First-principles data

Compound & Symmetry & System & Theory & Result \\
\hline
hexagonal WMoTe$_{4}$ & No. 187 & biaxial ε$_{∥}$ = +2%, (0001) plane & WC & theoretical smallest direct gap 0.777 eV \\
orthorhombic Ag$_{6}$SiSb & No. 25 & - & PET-OMAD-S (machine-learned potential) & bulk modulus 97 GPa \\